{"formula": "cubic SrSnNbTiO6", "sg": "F-43m", "case": "(001) in-plane biaxial strain of +0.75%", "xc": "PET-OMAD-S (machine-learned potential)", "energy relative to the unstrained structure [meV/atom]": 1.550, "average of the two in-plane principal stresses (tension taken as positive) [GPa]": 2.647}